Simulation summary

* Al at the Σ5 (001) twist GB in fcc Cu, substituting on the most open Cu site, one solute atom per 0.64 nm²: r2SCAN meta-GGA (remark: this method missed its lab check) solute segregation energy, referenced to a substitutional site in bulk Cu (negative values favour segregation) -0.10 eV